Calculated properties

Crystal & Space group & System & Theory & Substitution energy [eV] \\
\hline
orthorhombic Mo1 Si6 W2 & C222 & substitutional vanadium on the W site, substituted fraction x = 1/8 & DFT-PBEsol & -0.8 \\